First-principles data

Formula, Case, Functional, Remark, Result
a-InGaZnO4 (cooling rate 3 K/ps), "Ga atom (neighbours O at 1.81, 1.85 and 1.88 Å; nearest metal Ga at 2.55 Å; 1.89 Å from the defect) with the most spin in its sphere at an O vacancy (charge +1; the missing O was bonded to 3 Ga; nearest metals Ga at 1.9 Å, Ga at 1.9 Å, Ga at 2.2 Å, Ga at 2.9 Å and Zn at 3.4 Å)", LAK on r²SCAN geometries, a learned potential made the glass; this form is never the stable one in HSE06, l = 0 component of the spin population in the atom's PAW augmentation sphere 0.077 electrons; p-projected spin density integrated over the atomic PAW sphere 0.123 electrons; d spin density integrated over the atom's PAW sphere 0.013 electrons
CH2C(O)CHCHC(CC)CC* + O* → CH2C(O)CHCC(CC)CC* + OH* on Ru(10-11), -, rev-vdW-DF2, this method missed its lab check, activation energy E_a (reference: reactants adsorbed separately) 2.11 eV
methylated amorphous SiO2 with 2.8 Si-CH3/nm² and 1.4 OH/nm² (model of SiOCH), "TiBr4 adsorbed on a full inhibitor layer of (dimethylamino)trimethylsilane (bound by SiMe3(NMe2) + H* → SiC3H9* + C2H7N; 0.7 per nm²), 1.45 nm² of surface per supercell", transition-state theory on HSE06-D3(BJ)//r²SCAN+rVV10, not checked against measurements; one patch of a glass that a learned potential made; the slab may have a lower form; with estimated vibrations, "250 °C rate constant for desorption as the intact molecule, as log10(k/s⁻¹) 10.9; 400 °C rate constant for desorption as the intact molecule, as log10(k/s⁻¹) 12.2; 550 °C rate constant for desorption as the intact molecule, as log10(k/s⁻¹) 13.1"